First-principles data

crystal & space group & theory & permittivity at 633 nm (ε1) & permittivity at 633 nm (ε2) \\
\hline
CaBiAuSe$_{3}$ & P2$_{1}$/m & r2SCAN+rVV10 & 14 & 5.6 \\